Simulation summary

formula, space group, functional, remark, formation enthalpy [eV per atom]
BaPb2P2O8, R3m, SevenNet-l3i5+D3(BJ) (machine-learned potential), -, -2.30
LaO₆PtSb, "P3̄1c, No. 163", DFT (PBEsol), -, -1.89
C₄H₁₂I₂CuN₂₀, "P4nc, No. 104", rVV10, -, 0.03
Mo₂S₄Se₂W, "P3m1, No. 156", mBEEF, doubtful: it includes the strain energy of another functional's geometry, -0.70
C₂O₄P₄Se₃, "C2/c, No. 15", rVV10, -, -0.56
BaCuSi, "P6₃/mmc, No. 194", MACE-MPA-0 (machine-learned potential), -, -0.26
AuPdSn₆, "R3̄, No. 148", DFT (LDA), doubtful: it includes the strain energy of another functional's geometry, -0.17
RhTa, "Pmma, No. 51", optB88-vdW, doubtful: it includes the strain energy of another functional's geometry, -0.49
AlIn₄N₃Sb₂, "Cm, No. 8", DFT (r2SCAN), -, -0.12
Ge₇S₂SeTe₄, "R3m, No. 160", N12, doubtful: it includes the strain energy of another functional's geometry, -0.08
B₂Co₃Sc, "P6/mmm, No. 191", DFT (PBEsol), -, -0.61
ZrMoNi2Ge4, P4mm, DFT (PBEsol), -, -0.43
Ag2As2S7, C2/m, DFT (PBEsol), -, 0.22
La₂P, "I4/mmm, No. 139", DFT (r2SCAN), -, -1.12
CN₃Ta₂Zr₂, "Imm2, No. 44", SevenNet-l3i5 (machine-learned potential), -, -0.92
AgCo₃Ni, "Cm, No. 8", MACE-MPA-0 (machine-learned potential), -, 0.22
H₈HfSr₂, "C2/m, No. 12", DFT (r2SCAN), -, -0.31
Fe₃Mn, "P6̄m2, No. 187", DFT (PBEsol), -, -0.04
Co₈Cr, "I4/mmm, No. 139", DFT (PBEsol), doubtful, 0.03
Ca2TiBiO6, R3, DFT (r2SCAN), -, -2.67
FeGeHfRu, "F4̄3m, No. 216", MACE-MPA-0 (machine-learned potential), -, -0.45
BNi₄Si, "P4/mmm, No. 123", DFT (PBEsol), -, -0.33
CuMoRuW, "Pmm2, No. 25", RPA@r2SCAN, -, 0.19
GePd₃, "Pmmn, No. 59", DFT (PBEsol), -, -0.36